First-principles data

Formula	System	Theory	Result
first transition state in the aqueous cleavage of the Ge-Ge bond of Ge(GeH3)(OH)2-GeH3 (a cluster model of germanium) by NH3	3 further explicit waters, etchant at 1 mol/L, direct path with no adduct; at this point: Ge-N forms and Ge-Ge breaks	B3LYP-D4/C-PCM	Ge-Ge distance (bond to the leaving group) 3.541 Å; magnitude of the imaginary frequency 47 cm-1; Ge-N distance (forming bond) 1.990 Å; angle between the forming bond and the bond to the leaving group 164 degrees
first transition state in the aqueous cleavage of the Ge-Ge bond of Ge(GeH3)2(OH)-GeH3 (a cluster model of germanium) by OH⁻	3 further explicit waters, etchant at 1 mol/L, associative path; at this point: Ge-O forms and H transfer	B3LYP-D4/C-PCM	Ge-Ge distance (bond to the leaving group) 2.434 Å; magnitude of the imaginary frequency 861 cm-1; Ge-O distance (forming bond) 2.787 Å; angle between the forming bond and the bond to the leaving group 77 degrees
first intermediate in the aqueous cleavage of the Ge-Ge bond of GeH(GeH3)(OH)-GeH3 (a cluster model of germanium) by OH⁻	3 further explicit waters, etchant at 1 mol/L, associative path; at this point: adduct	B3LYP-D4/C-PCM	Ge-Ge distance (bond to the leaving group) 2.443 Å
second transition state in the aqueous cleavage of the Ge-Ge bond of GeH3-GeH3 (a cluster model of germanium) by OH⁻	3 further explicit waters, etchant at 1 mol/L, direct path with no adduct; at this point: H transfer	B3LYP-D4/C-PCM	Ge-Ge distance (bond to the leaving group) 4.143 Å; magnitude of the imaginary frequency 1300 cm-1
second transition state in the aqueous cleavage of the Ge-Ge bond of GeF3-GeH3 (a cluster model of germanium) by HF	3 further explicit waters, etchant at 1 mol/L, associative path; at this point: Ge-O forms, Ge-Ge breaks and H transfer	B3LYP-D4/C-PCM	Ge-Ge distance (bond to the leaving group) 2.815 Å; magnitude of the imaginary frequency 1365 cm-1; Ge-O distance (forming bond) 2.031 Å; angle between the forming bond and the bond to the leaving group 98 degrees
third transition state in the aqueous cleavage of the Ge-Ge bond of Ge(GeH3)2(OH)-GeH3 (a cluster model of germanium) by OH⁻	3 further explicit waters, etchant at 1 mol/L, associative path; at this point: H transfer	B3LYP-D4/C-PCM	Ge-Ge distance (bond to the leaving group) 4.139 Å; magnitude of the imaginary frequency 1344 cm-1
intermediate in the aqueous cleavage of the Ge-Ge bond of Ge(SiH3)2(OH)-GeH3 (a cluster model of SiGe) by F⁻	3 further explicit waters, etchant at 1 mol/L, direct path with no adduct; at this point: with the bond broken and a new group on the center	B3LYP-D4/C-PCM	Ge-Ge distance (bond to the leaving group) 3.678 Å; Ge-F distance (new bond) 1.845 Å; angle between the new bond and the bond to the leaving group 157 degrees
the second transition state in the aqueous cleavage of the Ge-Ge bond of GeH2(GeH3)-GeH3 (a cluster model of germanium) by F⁻	3 further explicit waters, etchant at 1 mol/L, direct path with no adduct; at this point: Ge-O forms and H transfer	B3LYP-D4/C-PCM	Ge-Ge distance (bond to the leaving group) 4.363 Å; magnitude of the imaginary frequency 1413 cm-1; Ge-O distance (forming bond) 2.192 Å; angle between the forming bond and the bond to the leaving group 42 degrees